Calculated properties

| Compound | Case | Method | Remark | Result |
|---|---|---|---|---|
| the reaction AlI3* → AlI2* + I* on Al/Co-terminated CoAl(110) precovered with 14.3 Al per nm² | 0.91 nm² cell | harmonic transition-state theory on rev-vdW-DF2 | this method missed its lab check on clean surfaces' barriers; may be too fast, as any rise to the separated fragments isn't counted | 200 °C forward rate constant, log10(k/s⁻¹) 12.0; 300 °C forward rate constant, log10(k/s⁻¹) 12.1; 400 °C forward rate constant, log10(k/s⁻¹) 12.2; log10 of the reactive sticking probability at 300 °C 0.0 |
| amorphous InGaZnO4 bearing 6.9 OH groups per square nanometer | Zr atom (in C4H12N2Zr; bonded to 2 N, and to 3 O of the surface) of the adsorbed product of the step O-H* + O-Zr(NMe2)3* → (O)2Zr(NMe2)2* + HNMe2 (earlier: Zr(NMe2)4 binds at O-H and loses NMe2 as HNMe2), surface concentration Γ = 0.86 nm⁻² | HSE06 ΔSCF on r2SCAN+rVV10 geometries | not checked against measurements; one small patch, and a learned potential made the glass; the surface is metastable, as it has a lower form; the product may have lower forms; less sure for a transition metal in a compound | core-level binding-energy shift of Zr 3d5/2 with respect to Zr bonded to 4 N in Zr(NMe2)4 vapor 0.16 eV |